Computed values

zinc-blende Si0.5Ge0.5 (F-43m, cubic), B-on-Si substitution paired with a Sn-on-Ge substitution, ordered alloy
functional: hybrid DFT (HSE06)
remark: B_Si–Sn_Ge(-1) can rearrange into a lower defect; B_Si(-1) can rearrange into a lower defect; Sn_Ge(0) can rearrange into a lower defect
pairing energy for B_Si[−1] + Sn_Ge[0] → (B_Si–Sn_Ge)[−1] (positive = bound): 0.16 eV

Cs2GeCl6 (Fm-3m), O on Cl's site
functional: r²SCAN+rVV10 with HSE06 band edges
(+1/0) charge transition level above the VBM: 1.59 eV
(+1/0) charge transition level below the CBM: 1.87 eV
(0/−1) charge transition level above the VBM: 2.40 eV
(0/−1) charge transition level below the CBM: 1.07 eV

monoclinic Cu2HgSiTe2S2 (C2, monoclinic), interstitial H
functional: r²SCAN with HSE06 band edges
(+1/−1) charge transition level above the VBM: 0.85 eV
(+1/−1) charge transition level below the CBM: 0.16 eV

tetragonal MgCd2ZnTe4 (I-4, tetragonal), Cd vacancy, Wyck. 2c, x/a = 0, y/b = 0.5, z/c = 0.25
functional: r²SCAN+rVV10 with HSE06 band edges
remark: further charges may be stable
emission FWHM at 300 K for electron capture in charge state -1: 0.32 eV

tetragonal PdPtAgZn(100) (P4mm, tetragonal), top layer a half layer of PdPt, then AgZn
functional: DFT (r2SCAN)
Δz of surface Pd (positive away from the slab center): -0.16 Å
Δz of surface Pt (positive away from the slab center): -0.30 Å

tetragonal ZrW4O12 (I4/mmm, tetragonal)
functional: DFT (r2SCAN)
N(E_F) including spin-orbit coupling: 0.26 per eV per atom
atomisation energy per atom including spin-orbit effects: 6.51 eV atom⁻¹

trigonal BaNbSbO6 (P-31c, trigonal), N-on-O substitution, growth conditions giving the lowest defect formation energy
functional: r²SCAN with HSE06 band edges
formation energy (E_F = E_g/2): 3.82 eV

cubic hafnium oxysulfide (HfOS) (P2_13, cubic), Al-on-Hf substitution
functional: hybrid DFT (HSE06)
remark: further charges may be stable
(0/−1) charge transition level above the VBM: 0.59 eV
(0/−1) charge transition level below the CBM: 3.42 eV

Ba3Y4O9 (R32), (0001) surface, ending in Y over 3 O
functional: DFT (r2SCAN)
surface energy σ: 1.35 J m⁻²

tetragonal tribarium silicate (Ba3SiO5) (I4/mcm, tetragonal), (101) face, top layer a half layer of O, then O and Ba, from the bulk band edges
functional: hybrid DFT (HSE06)
ionization energy: 5.06 eV

ceria (CeO2), interstitial H
functional: r²SCAN with HSE06 band edges
(+1/0) charge transition level above the VBM: 3.00 eV
(+1/0) charge transition level below the CBM: 0.51 eV

monoclinic Zn2Ge2AsP3 (C2, monoclinic), P vacancy, Wyckoff site 2b, x = 0, y = 0.76, z = 0.5, growth conditions minimizing the defect formation energy
functional: r²SCAN with HSE06 band edges
remark: further charges may be stable
formation energy at the VBM for charge state 0: 1.68 eV
formation energy at the VBM for charge state -1: 2.46 eV